Simulation summary

crystal  symmetry  case  theory  remark  hole mass (harmonic mean over directions) [m_e]
HfO₃  Cmcm, #63  -  rev-vdW-DF2  doubtful  3.329
Mg₆SnO₈  Fm3̄m, #225  -1.5% biaxial strain in the (001) plane  DFT-PBEsol  doubtful  1.443